DFT results

* amorphous SiO₂ with 4.1 OH/nm², reaction OH* + iPrOH → OiPr* + H2O (iPrOH = isopropanol), surface cell area 1.45 nm², p = 10 Pa: transition-state theory on ωB97M-V//r²SCAN+rVV10 (remark: r2SCAN+rVV10 missed its lab check on sticking probabilities; one patch of a glass that a learned potential made; the slab has a lower form) Arrhenius activation energy Ea with the adsorbed state as initial state, T = 250 °C 1.44 eV, base-10 logarithm of the unimolecular rate constant from the adsorbed state in s⁻¹ at 250 °C -2.3, log10 of the reverse rate constant in s⁻¹ at 250 °C 3.9, decadic logarithm of the reaction probability per incident molecule at 250 °C -10.3